TiTa5C3 (R3) | PBEsol+DMFT | largest lasting moment of a d shell in the paramagnet: 0.082 μB | largest instantaneous moment of a d shell: 1.535 μB | mass enhancement of the quasiparticles: 1.023
HfCdGa2 (P4/mmm, #123) | optB88-vdW | lowest optical phonon at the zone centre (negative if imaginary): 98.28 cm⁻¹
HgHfCl6 (R-3, #148) | SevenNet-0+D3(BJ) (machine-learned potential) | volume: 25.4 Å³/atom
Ca2PtAuP2 (P-6m2, #187), +3% biaxial strain in the (001) plane | r2SCAN (remark: without LO-TO splitting) | highest zone-center phonon frequency: 301 cm-1
Rh3P3I4Cl2 (Cm, #8) | r2SCAN+D3(BJ) | calculated band gap: 0.50 eV
InSe (Pnnm) | HSE06 | calculated band gap: 1.80 eV; vs observed: InSe (phase not stated): band gap 1.23 eV (single crystal, 298 K, indirect)
MgHgZnSe3 (P3m1, #156) | BLYP (remark: without LO-TO splitting) | highest zone-center phonon frequency: 286 cm-1
Ba2CaO3 (C2/c, #15), +3.6% shear strain between [001] and [010] | r2SCAN | energy relative to the unstrained cell: 2.082 meV/atom | shear stress: 0.908 GPa
Li4AgCl5 (R3m, #160), +2% uniaxial strain along [1-100] | r2SCAN+D4 | volume: 21.4 Å³/atom
CsKH2Br4 (I422) | OFR2 (remark: doubtful) | hole mass (harmonic mean over directions): 1.090 m_e
Mn3Ir (Pm-3m, #221) | GAM | formation energy: -0.11 eV/atom
TiPb2S3Se3 (P3m1, #156), on the lattice of TiSn2S3Se3 | LDA | density of states within about 0.2 eV of the Fermi level: 0.283 states/eV per atom
NbMo3 (P4/mmm) | PBEsol | density of states within about 0.2 eV of the Fermi level: 0.540 states/eV per atom | shear modulus (Hill average): 112.7 GPa | Young's modulus (Hill average): 294.9 GPa | elastic constant C11: 458.9 GPa | elastic constant C12: 157.4 GPa | elastic constant C13: 155.0 GPa
Na3VH6 (R-3, #148) | HSE06 (remark: doubtful: the run may have ended in a false, metastable or unconverged electronic or spin state; without LO-TO splitting) | highest zone-center phonon frequency: 1653 cm-1
TaNbW2Mo8 (P-1, #2) | r2SCAN | lattice constant a: 5.268 Å | lattice constant b: 6.349 Å | lattice constant c: 6.931 Å | density: 12.17 g/cm³ | mean distance to the nearest neighbour: 2.729 Å | shortest distance from Ta to its first shell of neighbours: 2.764 Å
HfPS (P4/nmm, #129) | LDA (VWN) | calculated band gap: 0.00 eV
trigonal Se (P3121) | r2SCAN+D3(BJ) | lattice constant a: 4.316 Å | density: 4.855 g/cm³; vs observed: a = 4.36, c = 4.96 Å (γ), density 4810 kg/m³ (grey)
Au6TeSe6 (R-3m, #166) | HSE06 | volume: 23.7 Å³/atom
MgCdHg2Se4 (Cm, #8) | PBEsol+D3 (remark: doubtful: it includes the strain energy of another functional's geometry) | formation energy: -0.51 eV/atom
RuPt5 (C2/m, #12) | PBEsol | density of states within about 0.2 eV of the Fermi level: 1.413 states/eV per atom | shear modulus (Hill average): 105.3 GPa | Young's modulus (Hill average): 282.6 GPa | Poisson's ratio (Hill average): 0.342 | longitudinal speed of sound in a polycrystal: 4.655 km/s | transverse speed of sound in a polycrystal: 2.283 km/s
IrSi2 (Cmce, #64) | r2SCAN | formation energy: -0.51 eV/atom
Mn2AlGe (I4mm) | LDA | lowest optical phonon at the zone centre (negative if imaginary): 113.6 cm⁻¹
LiZnAsO4 (I-4) | AM05 | calculated smallest direct gap: 3.406 eV
Ti4N5 (I4/m, #87) | LDA (VWN) | density of states within about 0.2 eV of the Fermi level: 0.232 states/eV per atom
Lu2Al2GaN5 (R-3m, #166) | r2SCAN+D3(BJ)-ATM | mean electronic relative permittivity: 7.062 | long-wavelength refractive index (mean over directions): 2.657 | birefringence (extraordinary less ordinary index): -0.054
LaTaO4 (I41/amd) | SCAN (remark: doubtful: it includes the strain energy of another functional's geometry) | formation energy: -3.49 eV/atom
Cd2I3Cl3 (C2, #5), +3% biaxial strain in the (001) plane | optB86b-vdW | calculated smallest direct gap: 2.450 eV
BaMgBiF (P4/nmm, #129) | PET-MAD-S 1.6 (machine-learned potential) | bulk modulus: 37 GPa
PdNiGe2 (Pmc2_1, #26), on the lattice of CoNiGe2 | PBEsol | phonon-limited resistivity at 300 K: 10.5 μΩ cm
Sc3SeTe2 (Immm) | PBEsol | formation energy: -1.34 eV/atom
MgAgAs-type LuNiSb, at 4 GPa | PET-OMAD-S (machine-learned potential) | bulk modulus: 108 GPa
Ba2SrCaSb2 (P-4m2) | PBEsol | shear modulus (Hill average): 8.72 GPa | Young's modulus (Hill average): 23.74 GPa | elastic constant C11: 39.82 GPa | elastic constant C12: 22.35 GPa | elastic constant C13: 19.70 GPa | elastic constant C33: 56.18 GPa